Simulation summary

| Crystal | Space group | Theory | Formation energy [eV per atom] |
|---|---|---|---|
| Li4MnSi2S7 | Cc | r2SCAN meta-GGA | -1.21 |
| KTlMgBr4 | P2_1/m | r2SCAN+rVV10 | -1.54 |